Calculated properties

PBEsol predicts that Sn₂STe (Cm) has a lattice constant a of 7.383 Å, a lattice constant b of 4.262 Å, a lattice constant c of 7.317 Å, a density of 6.082 g/cm³, a mean distance to the nearest neighbour of 2.943 Å and a β of the conventional cell of 109.6 °. mBJ predicts that MgPb4S3Se2 (Cm) (+4.5% shear strain between [001] and [010]) has a hole mass (harmonic mean over directions) of 0.279 m_e.